Simulation summary

ordered Ta0.5Nb0.5Ru (space group P4/mmm) | TPSS | density of states N(E) averaged over approximately E_F ± 0.2 eV 0.861 states/eV per atom | average band velocity magnitude at E_F 4.024 10⁵ m/s
Al2Ti5C3 MAX phase | optB88-vdW | density of states N(E) averaged over approximately E_F ± 0.2 eV 0.336 states/eV per atom
CoN (space group F-43m), -3.6% uniaxial strain along [111] | GGA-PBE | density of states N(E) averaged over approximately E_F ± 0.2 eV 0.730 states/eV per atom | average band velocity magnitude at E_F 4.856 10⁵ m/s | elastic strain energy 6.802 meV per atom | uniaxial stress (tension positive) -6.592 GPa
V2TiHfN4 (space group P2/m) | optB88-vdW | density of states N(E) averaged over approximately E_F ± 0.2 eV 0.556 states/eV per atom
BaCaNI (space group Pmm2) | PBEsol+D3(BJ) | density of states N(E) averaged over approximately E_F ± 0.2 eV 0.115 states/eV per atom
B31 nickel monosilicide, uniaxially strained by +2.4% along [001] | DFT-LDA | density of states N(E) averaged over approximately E_F ± 0.2 eV 0.282 states/eV per atom | elastic strain energy 2.471 meV per atom | uniaxial stress (tension positive) 2.981 GPa
tetragonal WSi2 (space group I4/mmm) | r²SCAN | density of states N(E) averaged over approximately E_F ± 0.2 eV 0.071 states/eV per atom
Cu (space group Fm-3m), +2.4% uniaxial strain along [111] | revTPSS | density of states N(E) averaged over approximately E_F ± 0.2 eV 0.295 states/eV per atom | average band velocity magnitude at E_F 11.00 10⁵ m/s | elastic strain energy 4.016 meV per atom | uniaxial stress (tension positive) 5.435 GPa
Co2Ta (space group Fd-3m), (111) plane strained biaxially by -1% | DFT-LDA | density of states N(E) averaged over approximately E_F ± 0.2 eV 1.456 states/eV per atom | spin polarisation in the vicinity of the Fermi level -8.84 % | highest spin moment of any atom 0.201 μ_B
calcite-type TiBO3 (space group R-3c) | GGA-PBEsol | density of states N(E) averaged over approximately E_F ± 0.2 eV 0.631 states/eV per atom | spin polarisation in the vicinity of the Fermi level 99.99 % | highest spin moment of any atom 0.902 μ_B
TiTaWMo (space group Cmm2), +1.6% biaxial strain in the (010) plane, other dimensions held | PW91 | density of states N(E) averaged over approximately E_F ± 0.2 eV 1.084 states/eV per atom
Ni4PdPtCo2 (space group Pmmm) | r²SCAN | density of states N(E) averaged over approximately E_F ± 0.2 eV 1.025 states/eV per atom | spin polarisation in the vicinity of the Fermi level -74.94 % | highest spin moment of any atom 2.067 μ_B